Computed values

ZrO2 (Pca21), (100) surface, 10.5 Å film by RPBE => EA 3.47 eV; vs experimental value: ZrO2 (phase not stated): electron affinity 2.5 eV
cubic SrF2, (111) facet, 10.0 Å film by PBE0@PBE => calculated bandgap energy 9.19 eV
Na3Cl2Br (No. 187), (11-20) facet, 8.0 Å film by hybrid DFT (HSE06) => IP 7.47 eV
ordered Ta0.5Nb0.5, slab cut parallel to the (010) plane, about 14 Å thick ({110} on the underlying cubic axes), with V for the outermost Nb by PW91 => workfunction 4.50 eV
3C-GaP, point defect Te(P), 1 in 16 by mBJ => calculated largest Eg near the Fermi energy 2.050 eV, calculated gap between the highest occupied and lowest unoccupied levels 0.000 eV; vs experimental value: undoped GaP (sphalerite, F-43m): band gap 2.24 eV (298 K)
MgCuO2 (magnesium copper oxide) (No. 141), point defect V(Mg)⁰, 32-atom cell, from the pure elements by DFT-PBE (remark: doubtful: it includes the strain energy of another functional's geometry) => ΔEf 5.52 eV
intermetallic CaZn3Cu2 (No. 191) by DFT-PBEsol => enthalpy of formation -0.21 eV/atom
Pb6S5Se (No. 10), (110) facet, 11.1 Å film by DFT-PBE => calculated bandgap energy 0.87 eV